tetragonal Ba3Ti3H2O7 in P4/mmm by r²SCAN → volume 13 Å³/atom
cubic KMoO3 in Pm-3m, compare: mixture by LDA → volume in LDA 11.61 Å³ per atom, formation energy in LDA -2.433 eV per atom, largest moment on an atom in LDA 0.00 μB
hexagonal Cr3GeB4 in P-6m2 by a learned potential, harmonic, on a structure that the potential relaxed and DFT didn't → lowest optical phonon at Γ (negative if imaginary) by a learned potential 139 cm⁻¹, highest phonon at Γ without the LO shift by a learned potential 947 cm⁻¹, lowest phonon among the waves that double the cell (negative if imaginary) by a learned potential 79 cm⁻¹, most imaginary phonon (negative, or 0 if there is none) by a learned potential 0 cm⁻¹, top of the phonon spectrum by a learned potential 985 cm⁻¹, mean phonon frequency by a learned potential 451 cm⁻¹
Heusler Ni2NbAl by r²SCAN → volume 13 Å³/atom
hexagonal titanium monoselenide in P63mc by HSE06 → calculated band gap 1.0 eV
rhombohedral TlHoTe2 in R-3m by a model fitted to full electron-phonon transport (PBEsol, on bands fitted to HSE06's) → best power factor with electrons, as a mean over directions, by a model fitted to full matrix elements 26 μW/(cm K²)
trigonal KAgTa2N4 in P-3m1 by HSE06 → volume 14 Å³/atom
tetragonal Mo4RuSi3(321) slab in I4/mcm by r²SCAN → work function 4.5 eV
monoclinic Ni3Si2(21-1) slab in P21/m, NM calculation by r²SCAN → surface energy 1.9 J/m2
cubic PtP3 in Im-3 by r²SCAN → density 7.08 g/cm³, energy above competing phases 154 meV/atom, cohesive energy 4.40 eV/atom, states at Fermi level 0.46 per eV per atom
orthorhombic Be3SiAs2Te2 in Pmma by r²SCAN+rVV10 → formation energy -0.3 eV/atom
hexagonal InNb3S6(0001) slab in P-62m by r²SCAN → surface energy 0.2 J/m2